Calculated properties

| Crystal | Symmetry | Case | Functional | Remark | Result |
|---|---|---|---|---|---|
| Ba2Na2O2S4U | P-1, #2 | +4.5% biaxial strain in (001), no Poisson relaxation | DFT-HSE06 | - | calculated energy gap 2.62 eV |
| Bi8Se3 | R-3m | - | r2SCAN+rVV10 | - | mean atomic volume 32.5 A^3/atom |
| AlCu2FeO4 | P312, #149 | - | GAM | - | net magnetization 0.62 μB/atom |
| Co2NiPtTi2W2 | Cmmm, #65 | +1% biaxial strain parallel to (001) | N12-SX | - | calculated energy gap 0.00 eV |
| F6MoSb | R-3, #148 | - | G0W0+BSE | - | exciton binding energy (lowest direct state) 3.346 eV; lowest bright exciton energy 4.548 eV |
| CrF6Tl | R-3, #148 | - | r2SCAN+rVV10 | - | largest on-site spin moment 2.527 μ_B; orbital moment of the most magnetic element -0.028 μ_B |
| AlAsPTl | I41md, #109 | - | DFT-PBEsol | - | 589 nm reflectivity 58.26 %; n(589 nm) 3.620; imaginary part of the refractive index at 589 nm 3.653; n(193 nm) 1.006; imaginary part of the refractive index at 193 nm 2.521 |
| Mo3S3Se2Te | P3m1, #156 | - | GFN1-xTB (tight binding) | doubtful: it relaxed to a cell whose proportions differ from the given one's by over 8% | mean atomic volume 18.6 A^3/atom |